- monoclinic Al4InBP6 (space group Cm): r²SCAN formation energy -0.47 eV/atom
- InTi2N MAX phase, Fe_Ti defect, 1 out of 16: PBEsol substitution energy 2.59 eV
- orthorhombic GaIn7P4As4 (space group Pmm2), P_i^0 defect, 32 atoms per supercell, pure elements as reference: r²SCAN formation energy 2.80 eV
- monoclinic K2NaInBr4 (potassium sodium indium bromide) (space group P2/m), Ni_In defect, 1 out of 4: HSE06 lattice constant a 7.914 Å, lattice constant b 4.526 Å, lattice constant c 8.035 Å, mean distance from the doped site to its 6 nearest neighbours 2.899 Å, change in volume per atom -3.827 %
- Rh8Al7Sb (space group Fd-3m), far pair: r²SCAN+rVV10 density of states within about 0.4 eV of the Fermi level 0.522 states/eV per atom
- NiCu2Al (space group P4/mmm): PBEsol formation energy -0.30 eV/atom
- tetragonal intermetallic HfV2Ga4 (space group I4/mmm), Vac_Ga^0 defect, 28 atoms per supercell, pure elements as reference: MACE-MPA-0 (machine-learned potential) formation energy 1.81 eV
- dittmarite-type KH2CoPO5, V_H^0 defect, 40 atoms/cell: r²SCAN mean outward shift of the defect site's first shell of neighbours 0.146 Å, largest shift of a host atom 0.249 Å
- monoclinic K2SrThSe4 (potassium strontium thorium selenide) (space group P2/m), V_Se^0 defect (next to 3 K, 1 Sr and 2 Th), 32 atoms/cell: r²SCAN computed widest gap near the Fermi level 2.017 eV, computed gap between filled and empty levels 0.353 eV
- Sc2CoGa (space group P4/mmm), neutral Sc-on-Co antisite, 32-atom cell, from the pure elements: PBEsol formation energy 1.88 eV
- cubic CsRbHgTe (cesium rubidium mercury telluride) (space group F-43m), Rb_Cs^0 defect, 32 atoms per supercell, pure elements as reference: PBEsol+D3(BJ) (remark: doubtful: it includes the strain energy of another functional's geometry) formation energy 0.17 eV
- tetragonal ruthenium dioxide (RuO2) (space group P42/mnm), C_O defect, 1 out of 16: r²SCAN substitution energy 4.02 eV
- cubic platinum disulfide (PtS2) (space group Fd-3m), (0 0 1) face, 7.5 Å thick layer: TPSS work function 5.44 eV
- triclinic CuC4NH3I (space group P-1), 2D form, 1-layer-thick film: mBEEF (remark: doubtful: it includes the strain energy of another functional's geometry) formation energy -0.08 eV/atom
- CaTiGeO5 (space group C2/c), Bi substituting for Ge, 1 in 4: AM05 computed widest gap near the Fermi level 1.315 eV, computed gap between filled and empty levels 0.043 eV
- orthorhombic intermetallic Sc2PdCuAl4 (space group Amm2): rev-vdW-DF2 (remark: doubtful: it includes the strain energy of another functional's geometry) formation energy -0.64 eV/atom